Calculated properties

* Fm3̄m Pt(111) grown on P6/mmm ScB₂(112̄0), fit 4: r²SCAN+rVV10 W_sep 5.28 J/m^2, shortest interfacial contact distance 2.15 Å, contact potential difference 2.10 eV